{"compound": "elementary step CHCHCO* + * → C2H2* + CO* on Ir(100)", "method": "r²SCAN+rVV10//rev-vdW-DF2", "remark": "the same calculation in rev-vdW-DF2 missed its lab check", "reaction barrier measured from the adsorbed reactant [eV]": 0.04}